the reaction CH3CH2OH* → CH3CHOH* + H* on Rh(111) precovered with 6.0 Cl per nm², 1.01 nm² cell by harmonic transition-state theory on r²SCAN+rVV10//rev-vdW-DF2 (remark: the same calculation in rev-vdW-DF2 missed its lab check on clean surfaces' barriers; the slab's lower magnetic state isn't used) → log10 k_f(200 °C) in s⁻¹ 5.0, log10 k_f(300 °C) in s⁻¹ 6.2, log10 k_f(400 °C) in s⁻¹ 7.1, log10 of the reverse rate coefficient in s⁻¹ per surface site at 300 °C, for unit coverages of the reacting species 8.4
the reaction Al(CH3)* → Al* + CH3* on Mo(111) by harmonic transition-state theory on rev-vdW-DF2 (remark: this method missed its lab check on barriers) → log10 k_f(200 °C) in s⁻¹ 10.7, log10 k_f(300 °C) in s⁻¹ 11.2, log10 k_f(400 °C) in s⁻¹ 11.5, log10 of the reverse rate coefficient in s⁻¹ per surface site at 300 °C, for unit coverages of the reacting species 9.5
the reaction Al(C2H5)(EtCp)* → Al(C2H5)* + (EtCp)* on Al/Ir-terminated IrAl(110) by harmonic transition-state theory on optB88-vdW//rev-vdW-DF2 (remark: the same calculation in rev-vdW-DF2 missed its lab check on barriers) → log10 k_f(200 °C) in s⁻¹ 10.0, log10 k_f(300 °C) in s⁻¹ 10.7, log10 k_f(400 °C) in s⁻¹ 11.1, log10 of the reverse rate coefficient in s⁻¹ per surface site at 300 °C, for unit coverages of the reacting species 8.4
*AlH(CH3)2 + *CoCl2 → *AlH(CH3)2Cl + *CoCl on the mixed Al/Co-terminated CoAl(110) surface by harmonic transition-state theory on optB88-vdW//rev-vdW-DF2 (remark: the same calculation in rev-vdW-DF2 missed its lab check on barriers; the program warned about an electronic state; close to its periodic image, so may depend on the cell's size; only an estimate, as no saddle converged; further bonds break past the saddle) → log10 of the forward rate constant in s⁻¹ at 200 °C, per site at unit coverages 9.5, log10 of the forward rate constant in s⁻¹ at 300 °C, per site at unit coverages 9.9, log10 of the forward rate constant in s⁻¹ at 400 °C, per site at unit coverages 10.2, log10 of the reverse rate coefficient in s⁻¹ per surface site at 300 °C, for unit coverages of the reacting species 9.0
*AlHF2 → *AlF2 + *H over Ru(0001) by harmonic transition-state theory on RPBE//rev-vdW-DF2 → log10 k_f(200 °C) in s⁻¹ 13.0, log10 k_f(300 °C) in s⁻¹ 13.1, log10 k_f(400 °C) in s⁻¹ 13.1, log10 of the reverse rate coefficient in s⁻¹ per surface site at 300 °C, for unit coverages of the reacting species 12.8, log10 of the reactive sticking coefficient at 300 °C 0.0
reaction NH* → H* + N* on Mo/N-terminated β-Mo2N(001) by harmonic transition-state theory on r²SCAN+rVV10//rev-vdW-DF2 (remark: the same calculation in rev-vdW-DF2 missed its lab check on barriers) → log10 k_f(200 °C) in s⁻¹ 2.9, log10 k_f(300 °C) in s⁻¹ 4.7, log10 k_f(400 °C) in s⁻¹ 5.9, log10 of the reverse rate coefficient in s⁻¹ per surface site at 300 °C, for unit coverages of the reacting species 2.6
the reaction CH3CC* → CH2CC* + H* on Ni-terminated δ-Ni2Si(100) (axes b < a < c) by harmonic transition-state theory on optB88-vdW//rev-vdW-DF2 (remark: the same calculation in rev-vdW-DF2 missed its lab check on barriers) → log10 k_f(200 °C) in s⁻¹ 1.9, log10 k_f(300 °C) in s⁻¹ 3.5, log10 k_f(400 °C) in s⁻¹ 4.6, log10 of the reverse rate coefficient in s⁻¹ per surface site at 300 °C, for unit coverages of the reacting species 8.4
the reaction Ru(Me-amd)2(CO)* → Ru(Me-amd)(CO)* + Me-amd* on Ru/Si-terminated CsCl-type RuSi(110), Me-amd: N,N'-dimethylacetamidinate by harmonic transition-state theory on r²SCAN+rVV10//rev-vdW-DF2 (remark: the same calculation in rev-vdW-DF2 missed its lab check on barriers) → log10 k_f(200 °C) in s⁻¹ 6.2, log10 k_f(300 °C) in s⁻¹ 7.4, log10 k_f(400 °C) in s⁻¹ 8.3, log10 of the reverse rate coefficient in s⁻¹ per surface site at 300 °C, for unit coverages of the reacting species 3.1
step in which adsorbed WOF4 and adsorbed SiH3 react to give adsorbed WOF3 and adsorbed SiH3F on Si-terminated tetragonal WSi2(112) by harmonic transition-state theory on RPBE//rev-vdW-DF2 (remark: the path may rise further; only an estimate, as no saddle converged) → log10 of the forward rate constant in s⁻¹ at 200 °C, per site at unit coverages 4.3, log10 of the forward rate constant in s⁻¹ at 300 °C, per site at unit coverages 5.4, log10 of the forward rate constant in s⁻¹ at 400 °C, per site at unit coverages 6.2, log10 of the reverse rate coefficient in s⁻¹ per surface site at 300 °C, for unit coverages of the reacting species 0.6
the reaction Al(N(CH3)2)(CH3)* → Al(N(CH3)2)* + CH3* on Al-terminated γ-TiAl(110) by harmonic transition-state theory on optB88-vdW//rev-vdW-DF2 (remark: the same calculation in rev-vdW-DF2 missed its lab check on barriers; only an estimate, as no saddle converged) → log10 k_f(200 °C) in s⁻¹ 2.9, log10 k_f(300 °C) in s⁻¹ 4.6, log10 k_f(400 °C) in s⁻¹ 5.8, log10 of the reverse rate coefficient in s⁻¹ per surface site at 300 °C, for unit coverages of the reacting species 11.7
Pt(CH3)3(ads) → Pt(CH3)2(ads) + CH3(ads) on Pt(111) by harmonic transition-state theory on RPBE//rev-vdW-DF2 → log10 k_f(200 °C) in s⁻¹ 3.8, log10 k_f(300 °C) in s⁻¹ 5.3, log10 k_f(400 °C) in s⁻¹ 6.4, log10 of the reverse rate coefficient in s⁻¹ per surface site at 300 °C, for unit coverages of the reacting species 2.2
the reaction cyclo[CH(SiI3)CHCHCHCH]* → (Cp)* + SiI3* on Si-terminated CoSi2(111) by harmonic transition-state theory on RPBE//rev-vdW-DF2 (remark: the reactant is unbound in this method, so this means little) → log10 k_f(200 °C) in s⁻¹ 2.7, log10 k_f(300 °C) in s⁻¹ 4.7, log10 k_f(400 °C) in s⁻¹ 6.2
AlH(CH3)2Cl(a) → AlH(CH3)2(a) + Cl(a) on the Al-terminated (001) face of θ-CuAl2 by harmonic transition-state theory on r²SCAN+rVV10//rev-vdW-DF2 (remark: the same calculation in rev-vdW-DF2 missed its lab check on barriers; an adsorbate has partly split) → log10 k_f(200 °C) in s⁻¹ 11.0, log10 k_f(300 °C) in s⁻¹ 11.3, log10 k_f(400 °C) in s⁻¹ 11.4
*CH2CO → *CH2C + *O over Ir(111) by harmonic transition-state theory on RPBE//rev-vdW-DF2 → log10 k_f(200 °C) in s⁻¹ -1.5, log10 k_f(300 °C) in s⁻¹ 1.1, log10 k_f(400 °C) in s⁻¹ 2.8, log10 of the reverse rate coefficient in s⁻¹ per surface site at 300 °C, for unit coverages of the reacting species -0.4, log10 of the reactive sticking coefficient at 300 °C -10.2
*CH3C(CH)OH → *CH2C(CH)OH + *H over Ni(111) by harmonic transition-state theory on RPBE//rev-vdW-DF2 → log10 k_f(200 °C) in s⁻¹ 3.9, log10 k_f(300 °C) in s⁻¹ 5.4, log10 k_f(400 °C) in s⁻¹ 6.4, log10 of the reverse rate coefficient in s⁻¹ per surface site at 300 °C, for unit coverages of the reacting species 7.0
CHNH2(ads) → NH2(ads) + CH(ads) on Co(0001) by harmonic transition-state theory on r²SCAN+rVV10//rev-vdW-DF2 (remark: the same calculation in rev-vdW-DF2 missed its lab check on barriers) → log10 k_f(200 °C) in s⁻¹ 3.1, log10 k_f(300 °C) in s⁻¹ 4.9, log10 k_f(400 °C) in s⁻¹ 6.2, log10 of the reverse rate coefficient in s⁻¹ per surface site at 300 °C, for unit coverages of the reacting species 1.2
*WBr5 → *WBr4 + *Br over W(110) by harmonic transition-state theory on rev-vdW-DF2 (remark: this method missed its lab check on barriers; it probably has a faster way to split; further bonds break past the saddle) → log10 k_f(200 °C) in s⁻¹ 12.1, log10 k_f(300 °C) in s⁻¹ 12.1, log10 k_f(400 °C) in s⁻¹ 12.1, log10 of the reverse rate coefficient in s⁻¹ per surface site at 300 °C, for unit coverages of the reacting species 2.1, log10 of the reactive sticking coefficient at 300 °C 0.0
dissociation of SiH3Cl* into SiH2Cl* and H* on the Si-terminated C54 TiSi2(111) surface precovered with 10.3 Cl atoms/nm², A = 1.36 nm² by harmonic transition-state theory on optB88-vdW//rev-vdW-DF2 (remark: the same calculation in rev-vdW-DF2 missed its lab check on clean surfaces' barriers; the surface itself rearranges; the layer rearranges into a lower form than its reference; the layer has a lower arrangement that the search missed; counts from the reactant's rearranged layer; the top may be too high, as its layer is in a higher form than the reactant's; may include a further rebuilding of the surface) → log10 k_f(200 °C) in s⁻¹ -3.6, log10 k_f(300 °C) in s⁻¹ -1.1, log10 k_f(400 °C) in s⁻¹ 0.7
dissociation of adsorbed Al(C2H5)Cl into Al(C2H5)* and Cl* on Al-terminated Al3Ti(110) by harmonic transition-state theory on rev-vdW-DF2 (remark: this method missed its lab check on barriers) → log10 k_f(200 °C) in s⁻¹ 10.3, log10 k_f(300 °C) in s⁻¹ 10.7, log10 k_f(400 °C) in s⁻¹ 11.0, log10 of the reverse rate coefficient in s⁻¹ per surface site at 300 °C, for unit coverages of the reacting species 12.5
NHNH* → 2 NH* on N/Ti-terminated TiN(100) by harmonic transition-state theory on r²SCAN+rVV10//rev-vdW-DF2 (remark: the same calculation in rev-vdW-DF2 missed its lab check on barriers) → log10 k_f(200 °C) in s⁻¹ -1.6, log10 k_f(300 °C) in s⁻¹ 1.2, log10 k_f(400 °C) in s⁻¹ 3.2, log10 of the reverse rate coefficient in s⁻¹ per surface site at 300 °C, for unit coverages of the reacting species -3.0, log10 of the reactive sticking coefficient at 300 °C 0.0
NbF5* + Si* → NbF4* + SiF* on Si-terminated NbSi2(10-12) by harmonic transition-state theory on RPBE//rev-vdW-DF2 → log10 of the forward rate constant in s⁻¹ at 200 °C, per site at unit coverages 6.2, log10 of the forward rate constant in s⁻¹ at 300 °C, per site at unit coverages 7.3, log10 of the forward rate constant in s⁻¹ at 400 °C, per site at unit coverages 8.2, log10 of the reverse rate coefficient in s⁻¹ per surface site at 300 °C, for unit coverages of the reacting species -7.0
the reaction SiH2Br2* → SiH2Br* + Br* on Si-terminated tetragonal MoSi2(112) by harmonic transition-state theory on rev-vdW-DF2 (remark: this method missed its lab check on barriers) → log10 k_f(200 °C) in s⁻¹ 9.9, log10 k_f(300 °C) in s⁻¹ 10.3, log10 k_f(400 °C) in s⁻¹ 10.6, log10 of the reverse rate coefficient in s⁻¹ per surface site at 300 °C, for unit coverages of the reacting species -1.0, log10 of the reactive sticking coefficient at 300 °C -2.3
dissociation of adsorbed SiF3 into SiF2* and F* on Si-terminated TaSi2(10-12) by harmonic transition-state theory on optB88-vdW//rev-vdW-DF2 (remark: the same calculation in rev-vdW-DF2 missed its lab check on barriers) → log10 k_f(200 °C) in s⁻¹ 8.8, log10 k_f(300 °C) in s⁻¹ 9.6, log10 k_f(400 °C) in s⁻¹ 10.3
dissociation of adsorbed SiBrCl2 into SiBrCl* and Cl* on Si-terminated Mo3Si(110) by harmonic transition-state theory on rev-vdW-DF2 (remark: this method missed its lab check on barriers) → log10 k_f(200 °C) in s⁻¹ 9.5, log10 k_f(300 °C) in s⁻¹ 10.1, log10 k_f(400 °C) in s⁻¹ 10.5, log10 of the reverse rate coefficient in s⁻¹ per surface site at 300 °C, for unit coverages of the reacting species 10.8